First-principles data

compound, symmetry, theory, formation energy per atom [eV per atom]
potassium chromite (KCrO2), "P63/mmc, #194", DFT (r2SCAN), -2.15